Computed values

- aqueous-phase ligand exchange [Co(H$_2$O)$_6$]²⁺ + C$_4$H$_4$NO$_2$⁻ → [Co(C$_4$H$_4$NO$_2$)(H$_2$O)$_5$]⁺ + H$_2$O, ligand, in any protonation state: succinimidate: ωB97M-V/SMD//B3LYP-D4 with 12 explicit outer waters (remark: this method missed its lab check; the method's mean absolute error on like measurements is 1.8 log units; a structure keeps a stray imaginary mode) log10 of the stability constant at 25 °C 7.4, Δ$_r$G⦵(25 °C) -42.4 kJ/mol
- acid-hydrolytic rupture of the Si–N linkage of Si(NH$_2$)$_2$F-NHSiH$_3$ (a molecular model of silicon nitride) by H$_3$O⁺ in aqueous media, 4 added explicit waters, c(etchant) = 1 mol/L, along the associative path: ωB97M-V/C-PCM//B3LYP-D4 (remark: this method missed its lab check; in ωB97M-V/SMD it lies below a neighboring minimum, so is no barrier from that side) ΔG of TS2 vs. separated reactants (H transfer, 25 °C) -17.8 kJ/mol
- freestanding ZrO$_2$ membrane with (111) faces and 2 cation layers, derived from the monoclinic P21/c polymorph, relaxed in-plane lattice parameters, as-cut surface areas, clean surfaces: r2SCAN+rVV10 (remark: not checked against measurements; the film left that phase as it relaxed, and what it became depends on the search) mean bond length of surface oxygen with 3 cation neighbours 2.16 Å, average Bader charge of surface O_3c -1.34 e, mean bond length of surface oxygen with 4 cation neighbours 2.16 Å, average Bader charge of surface O_4c -1.34 e
- gaseous BH2(NEtMe), name: (ethylmethylamino)borane: ωB97M-V//ωB97X-D3(BJ) (remark: not checked against measurements) adiabatic ionization energy 9.02 eV
- gas-phase dissociative ionization e⁻ + Nb(NtBu)F → NbF + NtBu⁺ (rearranged) + 2 e⁻: ωB97M-V//ωB97X-D3(BJ) (remark: not checked against measurements) E$_{th}$ (thermochemical, 0 K) 11.22 eV
- SiF$_2$I$_2$ adsorbed on Ni-terminated δ-Ni$_2$Si(100) (axes b < a < c): rev-vdW-DF2 (remark: this method missed its lab check) adsorption energy E$_{ads}$ (negative = bound) -1.44 eV, formation energy (gas-phase reference states: HF, SiH$_4$, HI, H$_2$) -5.20 eV
- PO adsorbed on Al-terminated θ-CuAl2(001): rev-vdW-DF2 net adsorbate charge (Bader partitioning of the electron density) -1.87 e, change in work function due to adsorption of one adsorbate per 1.46 nm² 0.38 eV, highest harmonic vibrational frequency of the adsorbate 744 cm^-1
- ring opening of adsorbed cyclo[CH(O)CHCHCHCH] to CHCHCHCHCHO* on Rh(111): rev-vdW-DF2 (remark: this method missed its lab check) activation energy from the adsorbed reactant 0.67 eV
- Al(CH$_3$)$_3$···HOSiH$_2$OSiH$_2$OH reactant complex on the gas-phase pathway to Al(OSiH$_2$OSiH$_2$OH)(CH$_3$)$_2$ + CH$_4$, singlet; path: proton relay through the neighboring OH; second reactant: a molecular model of a pair of neighbouring silanols; surface modeled: silica: ωB97X-D3(BJ) H–C Mayer BO (bond made in the reaction) 0.07, d(H–O) for the bond formed by the reaction 2.58 Å, H–O Mayer BO (bond made in the reaction) 0.02
- the reaction cyclo[CCH(O)CHCHCHCH]* → cyclo[CCCH(O)CHCHCH]* + H* on Ru(10-11): harmonic transition-state theory on RPBE//rev-vdW-DF2 log₁₀ of the forward rate constant k$_f$ (s⁻¹) at 200 °C 8.6, log₁₀ of the forward rate constant k$_f$ (s⁻¹) at 300 °C 9.4, log₁₀ of the forward rate constant k$_f$ (s⁻¹) at 400 °C 10.0, log10 of the reverse rate coefficient in s⁻¹ per surface site at 300 °C, for unit coverages of the reacting species 8.4
- gas-phase electron-impact dissociative ionization CH$_2$FCF$_3$ + e⁻ → CH$_2$F⁺ + CF$_3$ + 2e⁻, parent molecule: 1,1,1,2-tetrafluoroethane: ωB97M-V//ωB97X-D3(BJ) E$_{th}$ (thermochemical, 0 K) 13.15 eV
- a-SiCN:H (21 at.% H, Si$_{46}$N$_{32}$C$_{26}$H$_{28}$), one CO2 molecule, at the bottleneck window of one cell, a ring made up of 10 Si, 6 C and 4 N, centered 1.66 Å from the nearest atom of the guest-free glass, shortest contact r(O···H) = 2.18 Å: r2SCAN on r2SCAN+rVV10 geometries (remark: not checked against measurements; the glass is a bond-switching model; for the intact gas, which may also react with the glass) gas permeation barrier, taken as the maximum insertion energy along the easiest path through the glass with respect to the free gas 0.76 eV, E$_{TS}$ − E$_{min}$ for diffusion (TS: highest point of the easiest path through the glass, min: lowest-energy site) 0.85 eV
- SiCl$_3$(CH$_2$CH$_2$CH$_3$)···Si(OSiH$_3$)$_3$ reactant complex on the gas-phase pathway to SiCl$_2$(CH$_2$CH$_2$CH$_3$) + SiCl(OSiH$_3$)$_3$, doublet; second reactant: a molecular model of an E′ centre, which is a threefold Si with an unpaired electron; surface modeled: silica: ωB97X-D3(BJ) scissile Si–Cl bond distance 2.04 Å, Mayer bond order of the Si–Cl bond broken in the reaction 1.15, d(Si–Cl) for the bond formed by the reaction 3.79 Å, Si–Cl Mayer BO (bond made in the reaction) 0.00
- neutral hydrolysis of the B-F bond of [B(OH)$_2$F-F]⁻ in water, 3 further explicit waters, in pure water, dissociative path: LC-ωPBE-D3(BJ)/SMD//B3LYP-D4 (remark: this method missed its lab check) Gibbs free energy of association of the separated reactants into the reactant complex at 25 °C 17.7 kJ/mol, Gibbs energy of the first transition state relative to the separated reactants (B-F breaks, 25 °C) 63.8 kJ/mol, ΔG(intermediate) vs. separated reactants (bond broken, site left vacant, 25 °C) 29.3 kJ/mol, Gibbs energy of the B–O bond-forming transition state (TS2) at 25 °C measured from the reactants at infinite separation 63.9 kJ/mol, ΔG$_{PC}$ relative to isolated reactants (T = 25 °C) 34.3 kJ/mol
- tetramethylethylenediamine adsorbed on bare Cu(111), coverage 0.67 per nm², intact: rev-vdW-DF2 (remark: the same calculation in r2SCAN+rVV10 missed its lab check) adsorption energy (negative if bound) -1.23 eV
- β-WB: r2SCAN with spin–orbit coupling + Boltzmann transport (remark: the same calculation in r2SCAN missed its lab check) phonon-limited electrical resistivity along a at 373 K 24.7 μΩ·cm, electron-phonon resistivity at 373 K along [010] 18.0 μΩ·cm, c-axis phonon-limited resistivity at 373 K 16.2 μΩ·cm, ρ$_{ph}$,avg at 373 K (average over directions) 19.0 μΩ·cm
- Ta(110)-supported Ti4 cluster, lowest-energy geometry found, no chemical reaction with the support: PBEsol (remark: the same calculation in r2SCAN+rVV10 missed its lab check; a cluster changed between flat and heaped in this method; its magnetic state differs between methods) cluster binding energy per atom vs. separated adatoms on the surface (positive = bound) 0.42 eV, energy to remove one atom from the cluster as an isolated adatom 0.62 eV, formation energy per atom relative to the bulk metal 0.07 eV, E$_b$/n relative to isolated gas-phase atoms (positive = bound) 5.75 eV, energy to split into supported clusters of 2 and 2 atoms 0.88 eV
- amorphous-phase InGaZnO$_4$, O atom (neighbours Zn at 1.94 Å (which has 4 O), In at 2.14 Å (5 O), In at 2.14 Å (5 O), In at 2.34 Å (7 O)), pristine, quenched model 7: r2SCAN ΔSCF (remark: not checked against measurements; a learned potential made the glass) core-electron binding energy shift ΔCEBE of O 1s from the O mean in the defect-free film -0.26 eV
- aqueous conversion of [Fe(OH)2(H2O)3] (distorted trigonal bipyramidal, quintet) to [Fe(OH)2(H2O)2] (tetrahedral, quintet), stoichiometry completed with H₂O(l): r2SCAN-D4/SMD//B3LYP-D4 with no outer waters (remark: not checked against measurements) Gibbs energy change under standard-state conditions at 25 °C -3.5 kJ/mol
- adsorbate-free anatase TiO$_2$(101), ordered monolayer of the thiol C4H10S (R-SH → RS* + H*, R = butyl, H* on a surface anion): rev-vdW-DF2 (remark: this kind of calculation missed its lab check; at one density or more, protons moved, so the layer isn't quite the equation's product) most stable coverage by energy per molecule (among 2.58, 3.45 and 5.17) 2.58 molecules/nm²
- gas-phase dissociative electron attachment e⁻ + TiF4(NMe3) → TiF3(NMe3)⁻ + F: B2GP-PLYP-D3(BJ)//ωB97X-D3(BJ) (remark: not checked against measurements; a ground state's spin is unsure) E$_{th}$ (thermochemical, 0 K) 5.67 eV
- interstitial F at the Σ9 (221)[1-10] symmetric tilt grain boundary in fluorite CoSi2, one impurity atom per 1.27 nm²: PBEsol (remark: not checked against measurements) energy of the solute at its most stable segregation site minus that at an interstitial site in bulk CoSi$_2$ -1.71 eV
- isolated neutral Rh–Pt diatomic system, pair energy minus the sum of the isolated-atom energies, lowest state found: scalar-relativistic MP2 (remark: not checked against measurements) E$_{int}$ at R = 0.4 Å 7901.4 eV, E$_{int}$ at R = 1 Å 254.0 eV
- the gas-phase protolysis MoO2Cl2 + HI → MoO2ClI + HCl: CCSD(T)//ωB97X-D3(BJ) (remark: the same calculation in ωB97M-V missed its lab check on activation energies; its basis overbinds saddles with such heavy atoms, so the barrier is probably too low) 298 K activation enthalpy for the singlet channel measured from the separated-reactant asymptote 50.2 kJ/mol